Within r²SCAN + Landauer transport, the [1-10]-axis Σ11 (113) symmetric tilt CSL boundary with boron solute atoms in body-centred cubic tungsten (interstitially segregated, 1.0 solute atoms per square nanometre) (remark: this method missed its lab check on pure metals' clean boundaries; may not be converged) is found to have a specific resistance added to the clean boundary's of -0.010 fΩ m², a specific resistance of 1.33 fΩ m², a mean electron reflection probability of 53.4 % and a Landauer conductance per area of 0.4005 ×10¹⁵ S/m².